According to HSE, Ga7As3Sb4 (space group Cm) has a computed energy separation between the highest filled and lowest empty states of 0.037 eV.